Computed values

We ran DFT (LDA) on a substitutional Cd impurity at the Mg site in MgZr₂N₃ (Pnma, No. 62) (1 out of 8) (remark: doubtful: it includes the strain energy of another functional's geometry) and found that its substitution energy E_sub is 3.28 eV. When Be substituting for Si (12-fold site) in TiSi2 (C2/c) (1 in 20) is calculated with SCAN+rVV10 (remark: doubtful: it includes the strain energy of another functional's geometry), the substitution energy E_sub is -0.10 eV. When O substituting for C in La3Rh2C2N3 (I4/mmm) (1 in 10) is calculated with MACE-MPA-0 (machine-learned potential), the substitution energy E_sub is -0.66 eV. When a substitutional Ga impurity at the Cd site in AgCuCdSiTe₄ (I-4, No. 82) (1 out of 5) is calculated with MACE-MPA-0+D3(BJ) (machine-learned potential), the substitution energy E_sub is 0.40 eV. When a substitutional Ba impurity at the Sr site (site 1 of 2) in α-strontium metasilicate (1 out of 6) is calculated with DFT (r2SCAN), the substitution energy E_sub is 0.26 eV. We ran r²SCAN+D3(BJ) on a substitutional As impurity at the Si site (next to 4 Ir and 1 Si) in La₂Ir₃RhSi₄ (C222, No. 21) (1 out of 12) and found that its substitution energy E_sub is 0.68 eV. We ran hybrid DFT (HSE06) on a substitutional Ge impurity at the Si site (4-fold site) in La₂Au₄GaSi₃ (P-4m2, No. 115) (1 out of 12) and found that its substitution energy E_sub is -0.08 eV. We ran DFT (LDA) on a substitutional Pb impurity at the Sn site in ordered Sn₀.₂Ge₀.₈S₀.₂Se₀.₈ (R3m, No. 160) (1 out of 4) (remark: doubtful: it includes the strain energy of another functional's geometry) and found that its substitution energy E_sub is -0.10 eV. We ran hybrid DFT (HSE06) on a substitutional Nb impurity at the Hf site in Hf₂Zr₃Sb₃ (P6₃/mcm, No. 193) (1 out of 8) and found that its substitution energy E_sub is 0.14 eV. We ran hybrid DFT (HSE06) on Ge substituting for Pb (8-fold site) in PbZrO3 (Pbam) (1 in 8) and found that its substitution energy E_sub is 0.31 eV. We ran DFT-PBEsol on a substitutional Cl impurity at the O site (site 1 of 4) in HfW₂RuO₈ (Cmm2, No. 35) (1 out of 16) and found that its substitution energy E_sub is 2.94 eV. We ran MACE-MPA-0 (machine-learned potential) on a substitutional Y impurity at the Sr site in Sr₃FeN₃ (P6₃/m, No. 176) (1 out of 12) and found that its substitution energy E_sub is -0.75 eV. When a substitutional Mo impurity at the Zr site (15-fold site) in MgZr₃N (Cmcm, No. 63) (1 out of 18) is calculated with hybrid DFT (HSE06), the substitution energy E_sub is 1.57 eV. When In substituting for Pd (next to 8 Pd and 4 Sc) in LaScPd6 (P4/mmm) (1 in 24) is calculated with DFT-PBEsol (remark: doubtful), the substitution energy E_sub is -1.00 eV. When a substitutional Ge impurity at the Ga site (site 4 of 4) in HgGa₄Sb₄Se (R3m, No. 160) (1 out of 16) is calculated with r²SCAN+rVV10 (remark: doubtful: it includes the strain energy of another functional's geometry), the substitution energy E_sub is 1.21 eV. We ran DFT (r2SCAN) on a substitutional Ca impurity at the Mg site in MgMo₃S₄ (P-1, No. 2) (1 out of 4) and found that its substitution energy E_sub is -1.32 eV.